With r2SCAN molecular dynamics, we obtain for the recoil ejection of CuCl from the surface of initially bare Cu(110), then modified (added Cl: 1.4 per nm²) (kick along the outward normal to the group CuCl as a whole with ligands that it shared with its neighbours, which has 7 Cu-Cu and 1 Cl-Cu bonds to the surface and whose Cu lies 1.83 Å below the highest atom, 0.72 nm² cell at 0 K, one trajectory after a recoil of 4.452 eV) a Δz(CuCl, t = 273.79 fs) of 3.51 Å.